Simulation summary

Compound; Space group; Case; Method; Remark; Result
rhombohedral lanthanum oxide fluoride; R-3m; -; GW (G0W0@PBE); -; calculated Eg 7.04 eV
LiCuBr2; -; ultrathin sheet, uniaxially strained in-plane by -0.5%, normal to a shortest lattice vector; DFT (PBE); doubtful: the reference from which the result counts may be unsound; electron affinity 3.16 eV
TaWO5; Amm2; -; PET-OMat-S (machine-learned potential); without LO-TO splitting; highest optical phonon frequency at Γ 851 cm-1
MgCdZn2S4; Amm2; (010)-plane biaxial strain: +3.6%; WC; -; calculated minimum direct energy gap 1.597 eV